Computed values

Bi$_{3}$Nd$_{5}$ (P6$_{3}$/mcm, no. 193); r2SCAN+rVV10, from the Fermi surface; average plasma frequency: 2.74 eV
PtHo$_{2}$ (Pnma, no. 62); r2SCAN, from the Fermi surface; average plasma frequency: 2.63 eV
Al$_{9}$Co$_{3}$Pr$_{2}$ (Cmcm, no. 63); r2SCAN, from the Fermi surface; average plasma frequency: 2.49 eV
Pd2InSn (Fm-3m); r2SCAN, from the Fermi surface; average plasma frequency: 6.52 eV